DFT results

GGA-PBE predicts that a (111) film of AuAg3 (about 10 Å thick) has an E_vac − E_F of 4.57 eV.

GGA-PBEsol gives a neutral Sn vacancy defect in LiLaSnP₂ [Pmmm] (30-atom cell) an average outward displacement of the defect's nearest neighbors of -0.143 angstrom and a largest displacement of a host atom of 0.312 angstrom.

r²SCAN predicts that the LaPd₂Ge₂(100) surface [I4/mmm] (6.6 Å film) (remark: doubtful: it includes the strain energy of another functional's geometry) has a surface energy per unit area of 1.32 J/m².

GGA-PBEsol predicts that the (100) surface of GeSc2SeTe3 [Imm2] (8.6 Å film) has a valence band maximum below the vacuum level of 4.62 eV.